Within transition-state theory on rev-vdW-DF2//r²SCAN+rVV10 (no better than guessing on published processes), the initial uptake of B2H6 with no inhibitor on bare Si(100), with buckled dimers (p(2×2)) versus dried amorphous SiO2, with strained, exposed Si and 1.4 free OH per nm² (p_precursor = 10 Pa) (remark: this method missed its lab check on sticking probabilities; first steps on ideal surfaces, not a film's selectivity; one patch of a glass that a learned potential made; the limits are for a further step that takes 1 s or no time; the slab has a lower form; this approach missed its lab check on selectivity; uptake on bare Si may be too low) is found to have a lower bound on log10 of the ratio of the uptake rate on bare Si to that on dried SiO₂ at 400 °C of 0.5, a lower bound on log10 of the ratio of the uptake rate on bare Si to that on dried SiO₂ at 500 °C of -1.2, a lower bound on log10 of the ratio of the uptake rate on bare Si to that on dried SiO₂ at 600 °C of -2.6, an upper limit of log10 S at 400 °C (S = uptake rate on bare Si divided by that on dried SiO₂) of 5.0, an upper limit of log10 S at 500 °C (S = uptake rate on bare Si divided by that on dried SiO₂) of 6.1 and an upper limit of log10 S at 600 °C (S = uptake rate on bare Si divided by that on dried SiO₂) of 5.8.